formula & symmetry & case & theory & remark & result \\
\hline
Ag6AsPS6 & R3 & - & PBEsol+D3(BJ) & doubtful: it relaxed to a cell whose proportions differ from the given one's by over 8% & calculated electronic band gap 0.4 eV \\
Co$_{3}$PtCu$_{3}$ & Imm2, No. 44 & - & EAM (force field) & - & G$_{H}$ 55.56 GPa; VRH Young's modulus 149.8 GPa; ν$_{H}$ 0.348; polycrystalline longitudinal sound velocity 4.573 km s⁻¹; polycrystalline transverse sound velocity 2.205 km s⁻¹; θ$_{D}$ from elastic constants 325.3 K \\
HfSe & Cmcm & - & HSE06 & - & calculated electronic band gap 0.0 eV \\
Fe3Co4Si & I4/mmm & - & PBEsol & - & minimum optical phonon frequency ω$_{min}$ at the Γ point (imaginary modes negative) 184.8 cm^-1 \\
Pd$_{2}$Co$_{3}$Pt$_{2}$Ni & I$\bar{4}$m2, No. 119 & (100) in-plane biaxial strain of -1.5% & PBEsol & - & magnetic moment 1.0 μB per atom \\
Au$_{9}$Li & Pmmm, No. 47 & - & PBEsol & without LO-TO splitting & highest-frequency Γ mode without LO–TO splitting 324 cm^-1 \\
Lu2NO & Imma & - & SevenNet-l3i5 (machine-learned potential) & - & G$_{H}$ 95.10 GPa; VRH Young's modulus 241.8 GPa; largest normal-mode wavenumber at the simulation cell's Brillouin-zone center 456.1 cm^-1; total-energy difference E − E(ordered R$\bar{3}$m) 15.79 meV per atom; ν$_{H}$ 0.271; polycrystalline longitudinal sound velocity 4.986 km s⁻¹ \\
CrRuP & Pnma, No. 62 & (001) in-plane biaxial strain of +2.4% & HLE16 & - & largest local magnetic moment (spin contribution) 4.043 μ_B \\
Zn$_{2}$SnO$_{4}$ & I$\bar{4}$2d, No. 122 & under 2.5 GPa & PBEsol & - & atomic volume 12 Å³/atom \\
ScTaC2 & Pmmn & -2% uniaxial strain along [100] & PBEsol & - & atomic volume 11 Å³/atom \\
ZrNi2Zn3 & P6/mmm & - & r²SCAN & - & a-axis lattice constant 4.882 Å; c 4.080 Å; volumetric mass density 7.982 g/cc; average distance from each atom to its closest neighbor 2.517 Å \\
CaRhCoP$_{2}$ & I$\bar{4}$m2, No. 119 & (100) in-plane biaxial strain of +0.75% & PET-OMat-S (machine-learned potential) & - & atomic volume 15 Å³/atom \\